DFT results

PET-OMAD-S (machine-learned potential) gives a neutral C interstitial in YCI in C2/m, No. 12 (24-atom cell, chemical potentials of the pure elements) (remark: doubtful: it includes the strain energy of another functional's geometry) an energy of formation of 2.24 eV. DFT-PBE gives a neutral B vacancy in NaPt3B in P6/mmm (30-atom cell, from the pure elements) (remark: doubtful: it includes the strain energy of another functional's geometry) an energy of formation of 1.64 eV. DFT-PBEsol gives neutral antisite Zn on the Ti sublattice in TiZnGa2 intermetallic in P4/mmm, No. 123 (32-atom cell, chemical potentials of the pure elements) (remark: doubtful: it includes the strain energy of another functional's geometry) an energy of formation of 2.67 eV. DFT-PBEsol gives a neutral Te vacancy in ordered ZnTe0.25Se0.75 in P-43m, No. 215 (32-atom cell, chemical potentials of the pure elements) (remark: doubtful: it includes the strain energy of another functional's geometry) an energy of formation of 3.32 eV.